Computed values

aqueous species Sn(OH)3–NHSn(OH)3, reactant, before attack at the bond written as a dash
functional: ωB97M-V/SMD//B3LYP-D4
Sn-N Wiberg bond order (bond to the leaving group): 0.80
q_IAO(central Sn): 1.98 e
leaving N atom charge (IAO): -1.17 e
HOMO energy level (E_HOMO): -10.188 eV
lowest unoccupied MO energy (orbital may be spatially diffuse): -0.367 eV

second transition state in the aqueous cleavage of the Sn-N bond of Sn(OH)3-NHSn(OH)3 (a cluster model of the oxidised surface of a nitride of Sn) by F⁻, 3 further explicit waters, etchant at 1 mol/L, a path on which the metal first binds the new group; at this point: Sn-N breaks
functional: ωB97M-V/SMD//B3LYP-D4
Sn-N Wiberg bond order (bond to the leaving group): 0.04
q_IAO(central Sn): 1.98 e
leaving N atom charge (IAO): -1.01 e